First-principles data

According to SOGGA, the point defect Al_Zn (site 4 of 4) in trigonal Mg2Zn4SSe5 (space group P3m1) (25% Al) has a theoretical maximum gap around the Fermi energy of 1.161 eV and a theoretical gap between the highest occupied and lowest unoccupied levels of 0.000 eV.

At the LDA level, KBH4 (space group P42/nmc) shows a theoretical maximum gap around the Fermi energy of 5.641 eV and a theoretical gap between the highest occupied and lowest unoccupied levels of 5.641 eV.

At the HSEsol level, tetragonal Ca2PdH4 (space group I4/mmm) shows a theoretical maximum gap around the Fermi energy of 0.601 eV and a theoretical gap between the highest occupied and lowest unoccupied levels of 0.601 eV.

According to GGA-PBEsol, the point defect Ce_Ca in orthorhombic perovskite CaTiO3 (1 in 8) has a theoretical maximum gap around the Fermi energy of 2.454 eV and a theoretical gap between the highest occupied and lowest unoccupied levels of 0.000 eV. In the lab, undoped CaTiO3 (perovskite, Pnma) shows a band gap of 3.5 eV (approximate).

According to r²SCAN+rVV10, the point defect C_N (next to 2 Ge and 1 Hf) in monoclinic HfGeN2O (space group Cm) (1 in 14) has a theoretical maximum gap around the Fermi energy of 1.885 eV and a theoretical gap between the highest occupied and lowest unoccupied levels of 1.885 eV.

At the BEEF-vdW level, the point defect Al_P (q = 0) (site 5 of 7) in rhombohedral InGaAl5P7 (space group R3m) (42-atom cell) shows a theoretical maximum gap around the Fermi energy of 0.759 eV and a theoretical gap between the highest occupied and lowest unoccupied levels of 0.000 eV.

According to evGW0@r²SCAN, Ga4Al2PAs5 (space group R3) has a theoretical maximum gap around the Fermi energy of 1.762 eV and a theoretical gap between the highest occupied and lowest unoccupied levels of 1.762 eV.

At the revPBE0 level, the point defect Ti_Bi in rhombohedral GeBi2Te4 (space group R-3m) (1 in 8) (remark: doubtful) shows a theoretical maximum gap around the Fermi energy of 1.459 eV. In the lab, undoped GeBi2Te4 (R-3m) shows a band gap of 0.23 eV.